Computed values

Within r2SCAN+D3(BJ), InGa5Te3Se3 (Cm) is found to have a minimum first-shell distance around In of 2.606 Å and a longest In bond length in the first coordination shell of 2.817 Å.
InAl3AsSb3 (Cm) was studied in HSE06 hybrid DFT, where its minimum first-shell distance around In equals 2.760 Å and its longest In bond length in the first coordination shell equals 2.807 Å.
Within HSE06 hybrid DFT, In4Al2AsPSb4 (C2) is found to have a minimum first-shell distance around In of 2.614 Å and a longest In bond length in the first coordination shell of 2.796 Å.
Within HSE06 hybrid DFT, In3GaP3As (Pm) is found to have a minimum first-shell distance around In of 2.542 Å and a longest In bond length in the first coordination shell of 2.637 Å.
In3GaAsPSb2 (Cm) was studied in r2SCAN meta-GGA, where its minimum first-shell distance around In equals 2.617 Å and its longest In bond length in the first coordination shell equals 2.842 Å.
InAl3Ga2N6 (Cm) was studied in r2SCAN meta-GGA, where its minimum first-shell distance around In equals 2.138 Å and its longest In bond length in the first coordination shell equals 2.178 Å.